Simulation summary

| Compound | Space group | Functional | Result |
|---|---|---|---|
| LiAgTa₂O₆ | #146 | GGA-PBEsol | modulus of rigidity (Hill average) 67.66 GPa; VRH-averaged elastic modulus E 173.9 GPa; highest phonon frequency at q = 0 for the cell used in the calculation 900.1 cm^-1; ΔH_mix relative to LiTaO₃ (R3c) and AgTaO₃ (R3c) 18.83 meV/atom; Poisson's ratio from the Hill-averaged bulk and shear moduli 0.285; isotropic aggregate VP 5.195 km/s |
| RuPtAl₂ | #47 | MACE-MPA-0 (machine-learned potential) | cell volume per atom 14 Å³ per atom |